Computed values

Formula, Case, Method, Remark, Result
bare Cu(111), "reaction SiMe(NMe2)3 → C7H20N3Si* + H* (by C-H scission; SiMe(NMe2)3 = tris(dimethylamino)(methyl)silane), 0.88 nm² cell", r²SCAN+rVV10, -, C–H separation at the saddle point for the bond that breaks 2.09 Å; TS imaginary frequency (lower bound) 67 cm⁻¹; zero-point vibrational energy (ZPVE) correction to the transition-state energy vs separated reactants -0.14 eV
bare C54-TiSi2(001), "reaction hexyne → C6H9* + H* (by C-H scission; hexyne = 3-hexyne), 1.57 nm² cell", r²SCAN+rVV10, the slab has a lower form, C–H separation at the saddle point for the bond that breaks 1.76 Å; TS imaginary frequency (lower bound) 797 cm⁻¹; zero-point vibrational energy (ZPVE) correction to the transition-state energy vs separated reactants -0.15 eV
bare W(110) surface, "reaction Ru(chd)(CO)3 → C9H7O3Ru* + H* (by C-H scission; Ru(chd)(CO)3 = tricarbonyl(1,3-cyclohexadiene)ruthenium), cell footprint 1.13 nm²", r²SCAN+rVV10, -, C–H separation at the saddle point for the bond that breaks 1.71 Å; TS imaginary frequency (lower bound) 673 cm⁻¹
"H-covered 4H-SiC(0001) with bilayer steps, apart from the reacting sites", "reaction CH3* + H* → CH4(g) (recombinative desorption) at an atom of a step's edge and the lower terrace's nearest (C-CH3 and Si-H), cell cross-section 2.62 nm² parallel to the surface", r²SCAN+rVV10, -, TS distance between the C and H atoms that become bonded 1.65 Å; transition-state interatomic distance of the C–C bond broken in the reaction 3.85 Å; transition-state interatomic distance of the Si–H bond broken in the reaction 1.61 Å; lower limit of the transition-state imaginary frequency 806 cm⁻¹